{"formula": "near-interface V_Si for SiO₂ on polar-face 4H-SiC (model 3)", "case": "depth 5.8 Å in 4H-SiC from interface 1, Si-face (0001) 4H-SiC/SiO₂, 4-fold C-coordinated site", "xc": "hybrid DFT (HSE06)", "remark": "one site in one model; the defect moves or rebonds away from this site", "net spin moment (charge state 0) [μB]": 2, "shortest distance across the vacancy, C-C (charge state 0) [Å]": 1.54, "largest Hirshfeld spin of one atom, on C (charge state 0) [μB]": 0.48}